Calculated properties

the orthorhombic TaRh2(001) surface [Cmcm] (9.7 Å film) was studied in r²SCAN+D3(BJ)-ATM+SOC, where its work function equals 4.6 eV.
Within DFT-HSE06, tantalum at the strontium position in monoclinic Sr2Pd3 [C2/c] (1 in 12) is found to have a density of states within about 0.4 eV of the Fermi level of 0.320 states/eV per atom.